Computed values

Ca-substituted SrTiO3 perovskite (1 Ca replacing Ti, 1 O vacancy, 4-f.u. cell), lowest arrangement found, stress-free, space group Cm, pseudocubic axes a ≤ b ≤ c; DFT (LDA) (remark: not checked against measurements; the perovskite cell is partly reconstructed; an anion lies between two sites, so this means little; the cell is polar, so this may be a frozen ferroelectric's response; omits the quantum motion that keeps real SrTiO3 non-polar; includes local shifts around the defects); ionic polarisation using formal charges: 33.9 μC cm⁻²
anatase TiO2 supercell of 16 formula units with 2 Ti replaced by Er and 1 O vacancy, lowest arrangement found, stress-free, space group Pm, the ideal anatase cell's axes a ≤ b; DFT (LDA) (remark: not checked against measurements; the anatase cell is probably only metastable; functionals disagree on whether it's polar; the cell is polar, so this may be a frozen ferroelectric's response; includes local shifts around the defects); ionic polarisation using formal charges: 2.2 μC cm⁻²
perovskite (BaTiO3)_8 containing 3 substitutional Zr at Ti positions, one quasi-random cell, stress-free, space group Cm, pseudocubic axes a ≤ b ≤ c; r²SCAN+rVV10 (remark: not checked against measurements; the cell is polar, so this may be a frozen ferroelectric's response; includes local shifts around the defects); ionic polarisation using formal charges: 17.4 μC cm⁻²
perovskite (SrTiO3)_4 containing 1 substitutional Zr at Ti positions, (110) film clamped to the lattice of SrRuO3, space group P1, pseudocubic axes a ≤ b; r²SCAN+rVV10 (remark: not checked against measurements; for one orientation of the dopants; the cell is polar, so this may be a frozen ferroelectric's response; omits the quantum motion that keeps real SrTiO3 non-polar; includes local shifts around the defects); ionic polarisation using formal charges: 11.1 μC cm⁻²
Al-doped rutile TiO2 with 2 Al replacing Ti and 1 O vacancy per 8 formula units, lowest arrangement found, (101) film clamped to the lattice of SnO2, space group P1, the ideal rutile cell's axes; DFT (LDA) (remark: not checked against measurements; the cell is polar, so this may be a frozen ferroelectric's response; undoped rutile TiO2 comes out much too soft; includes local shifts around the defects); ionic polarisation using formal charges: 21.1 μC cm⁻²
(Zn, La) co-substituted perovskite SrTiO3 (1 Zn on Ti sites and 2 La on Sr sites per 8 formula units), lowest arrangement found, stress-free, space group P1, pseudocubic axes a ≤ b ≤ c; DFT (LDA) (remark: not checked against measurements; the cell is polar, so this may be a frozen ferroelectric's response; omits the quantum motion that keeps real SrTiO3 non-polar; includes local shifts around the defects); ionic polarisation using formal charges: 8.7 μC cm⁻²
anatase TiO2 with 1 Sr for Ti and 1 O vacancy in 16 formula units, lowest arrangement found, stress-free, space group Pm, the ideal anatase cell's axes a ≤ b; r²SCAN+rVV10 (remark: not checked against measurements; the cell is polar, so this may be a frozen ferroelectric's response; includes local shifts around the defects); ionic polarisation using formal charges: 6.8 μC cm⁻²
perovskite-type SrTiO3, (111) film at +3% biaxial strain, space group Cc, pseudocubic axes a ≤ b ≤ c; r²SCAN+rVV10 (remark: not checked against measurements; the cell is polar, so this may be a frozen ferroelectric's response; omits the quantum motion that keeps real SrTiO3 non-polar); ionic polarisation using formal charges: 25.6 μC cm⁻²
superlattice built from repeated rutile TiO2/GeO2 (001) bilayers, 3 and 3 cation planes in turn, stress-free, space group Amm2, the ideal rutile cell's axes a ≤ b; r²SCAN+rVV10 (remark: not checked against measurements; the cell is polar, so this may be a frozen ferroelectric's response; undoped rutile TiO2 comes out much too soft); ionic polarisation using formal charges: 10.2 μC cm⁻²
perovskite SrTiO3 with 1 N and 1 F both substituting for O per 4 formula units, lowest arrangement found, stress-free, space group Pm, pseudocubic axes a ≤ b ≤ c; r²SCAN+rVV10 (remark: not checked against measurements; functionals give different space groups; the cell is polar, so this may be a frozen ferroelectric's response; omits the quantum motion that keeps real SrTiO3 non-polar; includes local shifts around the defects); ionic polarisation using formal charges: 7.8 μC cm⁻²
Al-doped rutile TiO2 with 2 Al replacing Ti and 1 O vacancy per 16 formula units, lowest arrangement found, (100) film at -2% biaxial strain, space group Cm, the ideal rutile cell's axes; DFT-PBEsol (remark: not checked against measurements; the rutile cell can't hold a distortion that may lower it; the cell is polar, so this may be a frozen ferroelectric's response; undoped rutile TiO2 comes out much too soft; includes local shifts around the defects); ionic polarisation using formal charges: 8.1 μC cm⁻²
rutile-type TiO2, (110) film strained 25% of the way to the lattice of IrO2, space group P42/mnm, the ideal rutile cell's axes a ≤ b; DFT (LDA) (remark: not checked against measurements; functionals disagree on whether it's polar; undoped rutile TiO2 comes out much too soft); ionic polarisation using formal charges: 0.0 μC cm⁻²
rutile TiO2 with 1 La for Ti and 1 F for O in 16 formula units, lowest arrangement found, stress-free, space group Cm, the ideal rutile cell's axes a ≤ b; DFT-PBEsol (remark: not checked against measurements; the rutile cell is partly reconstructed; the rutile cell can't hold a distortion that may lower it; the cell is polar, so this may be a frozen ferroelectric's response; undoped rutile TiO2 comes out much too soft; includes local shifts around the defects); ionic polarisation using formal charges: 11.7 μC cm⁻²
Nb-substituted BaTiO3 perovskite (2 Nb replacing Ti, 1 Ba vacancy, 8-f.u. cell), lowest arrangement found, stress-free, space group Cm, pseudocubic axes a ≤ b ≤ c; DFT-PBEsol (remark: not checked against measurements; the cell is polar, so this may be a frozen ferroelectric's response; includes local shifts around the defects); ionic polarisation using formal charges: 15.5 μC cm⁻²
Mg-doped rutile TiO2 with 1 Mg replacing Ti and 1 O vacancy per 8 formula units, lowest arrangement found, (110) film clamped to the lattice of RuO2, space group P1, the ideal rutile cell's axes a ≤ b; r²SCAN+rVV10 (remark: not checked against measurements; for one orientation of the dopants; the cell is polar, so this may be a frozen ferroelectric's response; undoped rutile TiO2 comes out much too soft; includes local shifts around the defects); ionic polarisation using formal charges: 21.4 μC cm⁻²
S-doped rutile TiO2 (1 S replacing O in 8 formula units), stress-free, space group Cm, the ideal rutile cell's axes a ≤ b; DFT-PBEsol (remark: not checked against measurements; the cell is polar, so this may be a frozen ferroelectric's response; undoped rutile TiO2 comes out much too soft; includes local shifts around the defects); ionic polarisation using formal charges: 31.7 μC cm⁻²
(111) superlattice composed of the perovskites SrTiO3 and CaHfO3, 2 and 2 cation planes in turn, stress-free, space group R3, pseudocubic axes a ≤ b ≤ c; DFT-PBEsol (remark: not checked against measurements; the cell is polar, so this may be a frozen ferroelectric's response; omits the quantum motion that keeps real SrTiO3 non-polar); ionic polarisation using formal charges: 29.8 μC cm⁻²
perovskite CaTiO3 with 1 Y and 1 Nb both substituting for Ti per 8 formula units, lowest arrangement found, stress-free, space group P1, pseudocubic axes a ≤ b ≤ c; r²SCAN+rVV10 (remark: not checked against measurements; the cell is polar, so this may be a frozen ferroelectric's response; includes local shifts around the defects); ionic polarisation using formal charges: 6.0 μC cm⁻²
Ga-doped rutile TiO2 with 2 Ga replacing Ti and 1 O vacancy per 24 formula units, lowest arrangement found, stress-free, space group Amm2, the ideal rutile cell's axes a ≤ b; DFT (LDA) (remark: not checked against measurements; the cell is polar, so this may be a frozen ferroelectric's response; undoped rutile TiO2 comes out much too soft; includes local shifts around the defects); ionic polarisation using formal charges: 1.2 μC cm⁻²
rutile-structured TiO2 with Ga-for-Ti and Cl-for-O substitutions (2 and 2, respectively, per 8-f.u. supercell), lowest arrangement found, stress-free, space group Cm, the ideal rutile cell's axes a ≤ b; DFT (LDA) (remark: not checked against measurements; the cell is polar, so this may be a frozen ferroelectric's response; undoped rutile TiO2 comes out much too soft; includes local shifts around the defects); ionic polarisation using formal charges: 22.7 μC cm⁻²
(Al + Ta)-doped rutile TiO2 (8-f.u. cell, Ti sites substituted with 1 Al and 1 Ta), lowest arrangement found, (110) film clamped to the lattice of IrO2, space group Cm, the ideal rutile cell's axes a ≤ b; DFT (LDA) (remark: not checked against measurements; for one orientation of the dopants; the cell is polar, so this may be a frozen ferroelectric's response; undoped rutile TiO2 comes out much too soft; includes local shifts around the defects); ionic polarisation using formal charges: 28.4 μC cm⁻²
rutile-structured TiO2 with Sb-for-Ti and N-for-O substitutions (2 and 2, respectively, per 8-f.u. supercell), lowest arrangement found, stress-free, space group Imm2, the ideal rutile cell's axes a ≤ b; DFT (LDA) (remark: not checked against measurements; functionals disagree on whether it's polar; the cell is polar, so this may be a frozen ferroelectric's response; undoped rutile TiO2 comes out much too soft; includes local shifts around the defects); ionic polarisation using formal charges: 6.9 μC cm⁻²
superlattice built from repeated rutile TiO2/HfO2 (100) bilayers, 1 and 1 cation planes in turn, stress-free, space group Cmm2, the ideal rutile cell's axes; r²SCAN+rVV10 (remark: not checked against measurements; the cell is polar, so this may be a frozen ferroelectric's response; undoped rutile TiO2 comes out much too soft); ionic polarisation using formal charges: 20.5 μC cm⁻²
Y/W co-substituted anatase TiO2 with 2 Y and 1 W on the Ti sublattice per 8 f.u., lowest arrangement found, stress-free, space group P1, the ideal anatase cell's axes a ≤ b; DFT-PBEsol (remark: not checked against measurements; the anatase cell is partly reconstructed; the cell is polar, so this may be a frozen ferroelectric's response; includes local shifts around the defects); ionic polarisation using formal charges: 13.6 μC cm⁻²
(110) superlattice composed of the perovskites SrTiO3 and CaZrO3, 1 and 1 cation planes in turn, stress-free, space group Ccc2, pseudocubic axes a ≤ b; DFT-PBEsol (remark: not checked against measurements; the cell is polar, so this may be a frozen ferroelectric's response; omits the quantum motion that keeps real SrTiO3 non-polar); ionic polarisation using formal charges: 27.9 μC cm⁻²
Al-doped rutile TiO2 with 2 Al replacing Ti and 1 O vacancy per 8 formula units, lowest arrangement found, (100) film clamped to the lattice of RuO2, space group P1, the ideal rutile cell's axes; DFT-PBEsol (remark: not checked against measurements; functionals give different space groups; the cell is polar, so this may be a frozen ferroelectric's response; undoped rutile TiO2 comes out much too soft; includes local shifts around the defects); ionic polarisation using formal charges: 19.0 μC cm⁻²
Sc/Sb co-substituted anatase TiO2 with 1 Sc and 1 Sb on the Ti sublattice per 8 f.u., lowest arrangement found, stress-free, space group Cm, the ideal anatase cell's axes a ≤ b; DFT-PBEsol (remark: not checked against measurements; the cell is polar, so this may be a frozen ferroelectric's response; includes local shifts around the defects); ionic polarisation using formal charges: 1.8 μC cm⁻²
anatase TiO2 co-doped with 1 Nd on Ti and 1 F on O sites per 8 formula units, lowest arrangement found, stress-free, space group Cm, the ideal anatase cell's axes a ≤ b; r²SCAN+rVV10 (remark: not checked against measurements; the cell is polar, so this may be a frozen ferroelectric's response; its symmetry isn't settled; includes local shifts around the defects); ionic polarisation using formal charges: 6.3 μC cm⁻²
SrTiO3 perovskite (1 In replacing Ti, 1 H interstitial, 8-f.u. cell), lowest arrangement found, stress-free, space group P1, pseudocubic axes a ≤ b ≤ c; DFT-PBEsol (remark: not checked against measurements; the cell is polar, so this may be a frozen ferroelectric's response; omits the quantum motion that keeps real SrTiO3 non-polar; includes local shifts around the defects); ionic polarisation using formal charges: 16.4 μC cm⁻²
rutile TiO2 with 1 Al for Ti and 1 interstitial H in 8 formula units, lowest arrangement found, (110) film at 0% biaxial strain, space group P1, the ideal rutile cell's axes a ≤ b; DFT (LDA) (remark: not checked against measurements; the cell is polar, so this may be a frozen ferroelectric's response; undoped rutile TiO2 comes out much too soft; includes local shifts around the defects); ionic polarisation using formal charges: 8.9 μC cm⁻²
perovskite BaTiO3, (001) film at -2% biaxial strain, space group P4mm, pseudocubic axes a ≤ b; DFT (LDA) (remark: not checked against measurements; the cell is polar, so this may be a frozen ferroelectric's response); ionic polarisation using formal charges: 22.7 μC cm⁻²
TiO2:Sc,Li (rutile, 1 Sc_Ti + 1 Li_i in 8 f.u.), lowest arrangement found, stress-free, space group P-1, the ideal rutile cell's axes a ≤ b; DFT (LDA) (remark: not checked against measurements; functionals disagree on whether it's polar; undoped rutile TiO2 comes out much too soft; includes local shifts around the defects); ionic polarisation using formal charges: 0.0 μC cm⁻²